DFT results

r2SCAN predicts that an O atom (bonded to 1 In, 1 Ga and 1 Zn; 3.61 Å from the defect) at interstitial H (charge +1; as a hydroxyl; nearest metals In at 2.5 Å, In at 2.7 Å, Ga at 3.0 Å, In at 3.2 Å and In at 3.3 Å) in amorphous multicomponent oxide with In, Ga and Zn cations in a mole ratio of 1:4:1 (remark: not checked against measurements; a learned potential made the glass; without the cell's charged background, about 0.2 eV higher per unit of positive charge; with the core hole its sign may differ) has an initial-state oxygen 1s core-electron binding energy minus its mean value in the film without defects of 0.23 eV and an O 1s binding energy shift without final-state effects, relative to the same atom in the absence of the defect of 0.51 eV.
RPBE on r2SCAN geometries gives a recoiling Si atom in SiGe in F-43m (bonded to 4 Ge, 144-atom cell at 0 K, kicked about 3° off [110], 38° from pointing at a bonded neighbour, on a line that passes 0.2 Å from the Si atom 3.9 Å ahead, one trajectory after a recoil of 20.6 eV) (remark: not checked against measurements) an excess potential energy ΔE_pot over the pristine lattice at the trajectory's highest-energy snapshot of 13.76 eV.
ωB97X-D3(BJ) gives gaseous SrS⁺ (doublet, cation of: strontium monosulfide) a Hirshfeld partial charge on strontium of 1.29 e, a Hirshfeld partial charge on sulfur of -0.29 e, a Hirshfeld ρs(Sr) of 0.08 and a Hirshfeld ρs(S) of 0.92.
binary-encounter-Bethe (BEB) theory on Hartree-Fock orbitals with an ωB97M-V threshold gives gaseous IrCp(CO)(CNMe) (name: carbonyl(cyclopentadienyl)(methyl isocyanide)iridium) (remark: not checked against measurements; Hartree-Fock's electronic state may differ from DFT's) a total electron-impact ionization cross section at 50 eV of 23.9 Å², a total electron-impact ionization cross section at 70 eV of 25.4 Å², a total electron-impact ionization cross section at 100 eV of 25.0 Å², a total electron-impact ionization cross section at 200 eV of 20.2 Å², a total electron-impact ionization cross section at 500 eV of 12.0 Å² and a total electron-impact ionization cross section at 1000 eV of 7.35 Å².
r2SCAN predicts that Sn_Hf–C_O in m-HfO2 (charge +2, at a 3-fold site of O, C1 symmetry, local vibrational mode: the 2nd highest of 3) (remark: its lab check passed, but had no case like this) has an ω_harm of 938 1/cm, a vibrational frequency in the harmonic approximation with the defect's C labelled as ¹³C rather than ¹²C of 915 1/cm and a harmonic wavenumber after ¹⁶O → ¹⁸O isotopic substitution of one oxygen atom 1.39 Å from the defect's carbon of 929 1/cm.
transition-state theory on r2SCAN+rVV10 predicts that (1-ethyl-1,4-cyclohexadiene)(ethylbenzene)ruthenium adsorbed on a full inhibitor layer of trimethoxy(propyl)silane (bound by Si(nPr)(OMe)3 + H* → SiC5H13O2* + CH4O; 2.8 per nm²), less one molecule per cell, on a-SiO2 slab with 4.1 surface OH per nm² (surface cell area 1.45 nm², p = 10 Pa) (remark: not checked against measurements; one patch of a glass that a learned potential made; the slab has a lower form; with estimated vibrations) has a log10 of the equilibrium fractional coverage of the molecular (non-dissociated) precursor state at 250 °C, ignoring its reactions of -6.2.
r2SCAN+rVV10//rev-vdW-DF2 gives SiF3CH3 adsorbed on Si-terminated Mo3Si(110) (remark: the same calculation in rev-vdW-DF2 missed its lab check on binding energies) an adsorption Gibbs free energy ΔG_ads(T, p) at T = 200 °C and p = 10 Pa, harmonic approximation of 0.76 eV, an adsorption Gibbs free energy ΔG_ads(T, p) at T = 300 °C and p = 10 Pa, harmonic approximation of 0.98 eV and an adsorption Gibbs free energy ΔG_ads(T, p) at T = 400 °C and p = 10 Pa, harmonic approximation of 1.20 eV.
PBE0-D3(BJ)//ωB97X-D3(BJ) gives the gas-phase ion-pair formation e⁻ + LaMe2 → LaMe⁺ + CH3⁻ + e⁻ (remark: not checked against measurements) a 0 K thermochemical threshold energy of 7.98 eV.
optB88-vdW//rev-vdW-DF2 predicts that the reaction RuOF4(g) + (CH3)2NNH2(g) → Ru(s) + CF2O(g) + HCN(g) + 5/2 H2(g) + 1/2 N2(g) + 2 HF(g) (remark: this method missed its lab check, putting depositions too far uphill) has a reaction energy (electronic) of -1.19 eV, a Gibbs reaction energy at 200 °C, all gases at 1 bar each of -5.10 eV, a Gibbs reaction energy at 300 °C, all gases at 1 bar each of -5.77 eV and a Gibbs reaction energy at 400 °C, all gases at 1 bar each of -6.45 eV.
rev-vdW-DF2//r2SCAN+rVV10 predicts that the reaction Mg(py)2* + 2 Cl* → Mg vacancy + MgCl2(py)2(g) (py = pyridine) at a top Mg atom (originally bonded to 5 Cl) on MgCl2(10-14) (1.56 nm² cell) (remark: not checked against measurements; a state may be metastable) has an etch product desorption energy of 1.96 eV.
PBE0-D3(BJ)//ωB97X-D3(BJ) gives the removal of OH from gaseous ZrCl(OH)3 to leave ZrCl(OH)2 (remark: not checked against measurements) a ΔE_diss(0 K) of 5.24 eV.
r2SCAN predicts that solute Ti at the Σ9 (111)/(-1-15) asymmetric grain boundary ([1-10] tilt axis) in fcc copper (solute replacing Cu at 1.4 Å from the GB plane, coverage of 1 atom per 1.00 nm²) (remark: this method missed its lab check) has an impurity segregation energy with respect to the substitutional position in bulk Cu (negative = attractive) of -0.21 eV.
ωB97M-V//ωB97X-D3(BJ) gives the gas-phase dissociation Se(NMe2)2 → Se(NMe2) + NMe2 (remark: not checked against measurements) a ΔE_diss(0 K) of 1.78 eV.
r2SCAN+rVV10 predicts that 5-atom Ag cluster on clean Si(100), p(2×2) asymmetric-dimer reconstruction (most stable structure located, not reacted with the substrate) (remark: this method missed its lab check; may include a change of the surface itself) has a cluster binding energy per atom vs. separated adatoms on the surface (positive = bound) of 0.18 eV and a ΔE for detaching one adatom to infinite separation on the surface of 0.43 eV.
PBEsol gives an isolated Ru adatom on Rh(111) under 1.5% biaxial tensile strain (remark: not checked against measurements; functionals disagree on its spin) an adatom migration barrier for hopping in the most favorable direction of 0.343 eV.
r2SCAN+rVV10//rev-vdW-DF2 gives the reaction RuH2(PF3)4(g) + 1/2 [Al(N(CH3)2)3]2(g) → RuAl(s) + 3/2 HN(CH3)2(g) + 4 PF3(g) + 3/2 CH3NCH2(g) + H2(g) (remark: this method missed its lab check, putting depositions too far uphill) a reaction energy (electronic) of 5.53 eV, a Gibbs reaction energy at 200 °C, all gases at 1 bar each of 0.15 eV, a Gibbs reaction energy at 300 °C, all gases at 1 bar each of -0.87 eV and a Gibbs reaction energy at 400 °C, all gases at 1 bar each of -1.88 eV.
rev-vdW-DF2 predicts that a single silicon solute atom on a substitutional site 4.5 Å below the (0001) surface of titanium (remark: magnetic, but relaxed without spin) has a height of the silicon atom over the uppermost atoms of the pristine surface of -4.53 Å, an off-centre displacement of the silicon atom of 0.00 Å, a r(Si–nearest Ti) of 2.76 Å, an AIM atomic charge q_Si of -1.77 e and a maximum host-atom displacement of 0.24 Å.
RPBE predicts that pseudomorphic Cu on bare cubic TaN(100) (remark: the same calculation in r2SCAN+rVV10 missed its lab check on wetting; includes a change of the substrate itself; a form with a torn or sheared substrate is lower; a soft, vacancy-free slab, unlike the real crystal; the slab's layers can slide, which moves energies by 0.2 eV) has an energy per atom to add ML 3, referenced to strain-free bulk metal of -0.05 eV.
optB88-vdW//rev-vdW-DF2 gives SiHCl3(ads) → SiCl3(ads) + H(ads) on TiSi(210) (Si termination, b < c < a setting) (remark: not checked against measurements) a reaction energy E_rxn, non-interacting separate adsorbates of -0.41 eV.
r2SCAN+rVV10//rev-vdW-DF2 predicts that CH3C(CH3)NCCH* dissociation to CH3C(CH2)NCCH* + H* on the CoSi(100) surface exposing both Co and Si (remark: not checked against measurements; the slab's lower magnetic state isn't used) has a reaction energy E_rxn, non-interacting separate adsorbates of -0.10 eV.
HSE06 on r2SCAN geometries predicts that an H atom (neighbours Zn at 1.81 Å (which has 4 O), In at 2.05 Å (5 O); nearest O at 2.29 and 2.46 Å) with the most spin in its sphere at interstitial H (charge 0; as H on metal; nearest metals Zn at 1.8 Å, In at 2.0 Å, Zn at 2.8 Å, Zn at 2.9 Å and Zn at 3.0 Å) in amorphous In-Zn oxide (In:Zn = 1:5) (remark: a learned potential made the glass; the structure isn't a minimum in HSE06; this form is never the stable one in HSE06) has a ¹H a_iso of 949 MHz, a principal ¹H hyperfine coupling constant of least magnitude of 945 MHz, an A_mid(¹H) (hyperfine principal value of intermediate magnitude) of 948 MHz and a largest-magnitude eigenvalue of the ¹H hyperfine matrix of 955 MHz.
r2SCAN+rVV10//rev-vdW-DF2 predicts that the elementary step CNH* → NH* + C* on C54-TiSi2(131) with Si/Ti termination (indexed with a < b < c) (remark: the same calculation in rev-vdW-DF2 missed its lab check) has a reaction barrier measured from the adsorbed reactant of 1.31 eV.
HSE06 gives an O vacancy near the interface of Al2O3 on cation-terminated In0.5Ga0.5As(001) (0.8 Å into the amorphous Al2O3 from interface 2, the lower cation-terminated (001) face of In0.5Ga0.5As against Al2O3, at a site bonded to 1 Al + 1 Ga + 1 In) (remark: one site in one model; includes a wider rearrangement of the stack; this method missed its lab check) an effective Hubbard correlation energy U of the defect at charge 0 of 1.24 eV and an effective Hubbard correlation energy U of the defect at charge -1 of -0.01 eV.
transition-state theory on rev-vdW-DF2//r2SCAN+rVV10 gives the reaction N-H* + MoCl5 → N-MoCl4* + HCl at a full inhibitor layer of CF3C2H4SH (bound by CF3C2H4SH + NH2* → C3H4SF3* + NH3; 3.4 per nm²) on a-Si3N4 slab terminated by NH2 (4.3 nm⁻²) and NH (4.3 nm⁻²) (surface cell area 1.16 nm², p = 10 Pa) (remark: not checked against measurements; from a constrained structure, not a true saddle; its edge-sharing tetrahedra may be unusually reactive; one patch of a glass that a learned potential made; the slab has a lower form; with estimated vibrations) a log10 of the rate constant from the adsorbed state in s⁻¹ at 400 °C of 1.4.
HSE06 (relaxed in HSE06) predicts that N_O in amorphous In-Ga-Zn-O (In:Ga:Zn = 5:1:6) (on O site, pre-defect bond distances to Ga/In/In = 1.84/2.06/2.16 Å) (remark: a learned potential made the glass; not checked against measurements, and a related check on crystals missed; one site in one model) has a correlation energy U of 0.38 eV.
CCSD(T)//PBE0-D3(BJ) predicts that the gas-phase reaction HfCp2Me2 + H2O → HfCp2Me(OH) + CH4 (remark: not checked against measurements; the barrier from the reactants' complex may be much higher) has a ΔH‡ (298 K), one step, relative to separated reactants of 35.5 kJ mol⁻¹.
r2SCAN-D4//ωB97X-D3(BJ) gives the gas-phase dissociative electron attachment e⁻ + 4-MeOC6H4NH2 → C7H7O⁻ (SMILES COc1cc[c]cc1) + NH2 (parent molecule: 4-methoxyaniline) (remark: not checked against measurements) a 0 K thermochemical threshold energy of 3.29 eV.
r2SCAN+rVV10 predicts that the etch step NF3(g) → F (on 1 Ir) + NF2 (on 1 Ir) (NF3 breaking its N-F bond) on unpassivated IrO2(110) surface (surface unit cell of 1.20 nm²) (remark: not checked against measurements) has a reactant adsorption energy before reaction (negative means binding) of -1.40 eV.
ωB97M-V/C-PCM//B3LYP-D4 gives Ge–Si bond oxidation in GeH(SiH3)(OH)-SiH3 (SiGe cluster model) by aqueous H2O2 (stepwise oxidative pathway, 1 M etchant, 3 added explicit waters) (remark: this method missed its lab check; ωB97M-V's barriers for Ge and SiGe are far above those from measured etch rates) a Gibbs free energy barrier at 25 °C (largest rise from the reactants or any preceding minimum) of 84.7 kJ mol⁻¹ and a log10 of the Eyring rate constant per bond (s⁻¹) at 25 °C and 1 M etchant of -2.0.
HSE06 + Boltzmann transport with a constant mean free path gives LiNi2Si in Fm-3m (crystal structure from r2SCAN) (remark: not checked against measurements) a transverse orbital magnetoresistance Δρ/ρ at Bλ = 100 T nm (averaged over three axes) of 0.74 %, a transverse orbital magnetoresistance Δρ/ρ at Bλ = 1000 T nm (averaged over three axes) of 19 %, a longitudinal orbital magnetoresistance Δρ/ρ at Bℓ = 100 T nm, averaged over three axes of 0.13 % and a longitudinal orbital magnetoresistance Δρ/ρ at Bℓ = 1000 T nm, averaged over three axes of 3.8 %.
transition-state theory on r2SCAN+rVV10 gives the reaction [C4H11O3Si]* + Ru(tmm)(CO)3 → [C4H11O3Si]Ru(tmm)(CO)2* + CO (Ru(tmm)(CO)3 = tricarbonyl(trimethylenemethane)ruthenium) at a full inhibitor layer of butyltrihydroxysilane (bound by Si(nBu)(OH)3 → SiC4H11O3* + ½ H2; 5.6 per nm²) on pristine (100) surface of TiN (surface cell area 1.78 nm², p = 10 Pa) (remark: not checked against measurements; from a constrained structure, not a true saddle; its electronic state is in doubt; with estimated vibrations) an Arrhenius activation energy of the reaction from the adsorbed state at 250 °C of 8.03 eV, a lg(A/s⁻¹) for the forward reaction of the adsorbed reactant, T = 250 °C of 11.3 and a log10 of the rate constant from the adsorbed state in s⁻¹ at 250 °C of -66.1.
r2SCAN+rVV10//rev-vdW-DF2 predicts that the reaction CH3N(CH)CH* → CH3NCH* + CH* on Mo(110) (remark: not checked against measurements) has a reaction energy E_rxn, non-interacting separate adsorbates of -1.81 eV.